At the HSE06 hybrid DFT level, a Ca2Cu2Ga(100) slab in Immm (film thickness 4.2 Å) shows a vacuum work function of 2.83 eV. At the TM level, the (11-20) surface of TiPtGa in P63/mmc (8.7 Å film) shows a vacuum work function of 4.84 eV. According to DFT (PBEsol), a Ta5Pt(110) slab in C2/m (film thickness 9.5 Å) has a vacuum work function of 3.76 eV. At the MS-PBEl level, an orthorhombic CaNbO3(100) slab (film thickness 11.3 Å) shows a vacuum work function of 2.68 eV. According to r2SCAN+rVV10, a MnVSb2O8(010) slab in Cmmm (film thickness 9.8 Å) has a vacuum work function of 5.68 eV. According to DFT (PBEsol), a CaIrP(001) slab in P213 (film thickness 6.1 Å) has a vacuum work function of 3.66 eV. According to HSE06 hybrid DFT, a TaV2Si6(001) slab in C222 (film thickness 6.4 Å) has a vacuum work function of 4.26 eV. At the vdW-DF-cx level, a (101) film of Ag2Cu3 (about 8 Å thick, with Ti for the outermost Ag) shows a vacuum work function of 3.78 eV. At the HSEsol level, a ZrCuAl(10-10) slab in P-62m (film thickness 22.7 Å) shows a vacuum work function of 3.53 eV. According to MS-PBEl, a substitutional Re impurity at the Mo site (ReMo) (site 2 of 2) in a sheet of Nb2WMo2S10 (1-in-4 replacement) has a vacuum work function of 5.81 eV. According to DFT (PBEsol), a Co3Ga2Al(110) slab in P4/mmm (film thickness 6.0 Å) has a vacuum work function of 4.93 eV. According to r2SCAN+rVV10, a RuCu(11-20) slab in P-6m2 (film thickness 7.8 Å) has a vacuum work function of 4.55 eV. According to HSE06 hybrid DFT, a HfAg(001) slab in P4/nmm (film thickness 13.1 Å) has a vacuum work function of 4.34 eV. According to HSE06 hybrid DFT, a thin (100)-oriented layer of Ti2Pd2Ag (~15 Å thick, indexed on the ordered crystal's axes, outermost Pd replaced by Ni) (remark: doubtful) has a vacuum work function of 3.62 eV. According to r2SCAN meta-GGA, a Ni5Zn2As(100) slab in I4/mmm (film thickness 7.2 Å) has a vacuum work function of 4.69 eV. According to DFT-LDA, a RhNiCuZn(110) slab in F-43m (film thickness 4.1 Å) has a vacuum work function of 5.14 eV. At the DFT (PBEsol) level, an Y2Pt6P(0001) slab in R-3m (film thickness 5.7 Å) (remark: doubtful) shows a vacuum work function of 5.00 eV. At the DFT (PBEsol) level, the (100) surface of Ti2CuH2 in I4/mmm (4.7 Å film) shows a vacuum work function of 3.72 eV. According to HSE06 hybrid DFT, the (311) surface of AuIn2 in Fm-3m (11.8 Å film) has a vacuum work function of 4.32 eV. According to HSE06 hybrid DFT, a ZrCoGe(100) slab in Pnma (film thickness 13.0 Å) has a vacuum work function of 4.68 eV. According to HSE06 hybrid DFT, the (001) surface of V6Mo2Mn in C2/m (6.3 Å film) has a vacuum work function of 3.54 eV. According to DFT (PBEsol), the (100) surface of CaLa2Ni2 in Cmmm (8.3 Å film) has a vacuum work function of 2.38 eV. At the r2SCAN+SOC level, a W7Ag(010) slab in Cmmm (film thickness 8.9 Å) shows a vacuum work function of 4.75 eV. According to DFT (PBEsol), a thin (111)-oriented layer of PdIn2 (around 7 angstroms thick, outermost indium swapped out for cadmium) (remark: doubtful) has a vacuum work function of 3.92 eV.